{"compound": "Br1 Cl3 I1 Nb1", "space_group": "P2_1, No. 4", "method": "r2SCAN+rVV10, at 0 K, by one route", "Ps [μC cm⁻²]": 27.9}
{"compound": "Mo2CH", "space_group": "P4/mmm, No. 123", "method": "DFT-PBEsol", "cell volume per atom [Å3/atom]": 9.5}
{"compound": "Li2CaSiO4", "space_group": "I-42m", "system": "temperature: 300", "method": "Boltzmann equation in r2SCAN", "average lattice thermal conductivity at 300 K from the Boltzmann transport equation with r2SCAN [W/m-K]": 7.84, "lowest directional κL at 300 K (r2SCAN) [W/m-K]": 5.81, "maximum-to-minimum directional phonon thermal conductivity ratio at 300 K from the r²SCAN functional": 1.5, "r2SCAN average phonon linewidth-to-frequency ratio at 300 K [%]": 1.7, "proportion of κL due to wave-like phonon tunnelling at 300 K (Boltzmann equation, r2SCAN) [%]": 5}
{"compound": "Be6 F30 K7 Li6 P1", "space_group": "R3, No. 146", "method": "r2SCAN+rVV10", "E_form [eV atom⁻¹]": -3.27}
{"compound": "Cl2 F1 Sc1", "space_group": "Immm, No. 71", "method": "DFT (r2SCAN)", "E_form [eV atom⁻¹]": -3.04}
{"compound": "ordered Rb0.5Na0.5Br", "space_group": "R-3m, No. 166", "method": "DFT (r2SCAN)", "r2SCAN high-frequency relative permittivity": 2.62}
{"compound": "Li3Zn", "space_group": "P-3m1", "system": "wavelength: 300, thickness: 10", "method": "DFT (r2SCAN)", "CIELAB chroma C*ab": 3, "planar-surface αs [%]": 14, "luminous transmittance T_lum at a film thickness of 10 nm [%]": 45, "width of the spectral range with hyperbolic behavior [eV]": 0.00}
{"compound": "Cu1 K1 Nd2 S4", "space_group": "Cmcm, No. 63", "method": "DFT-PBEsol", "PBEsol ω_min over optical phonons at Γ and cell-doubling phonons [cm⁻¹]": 24}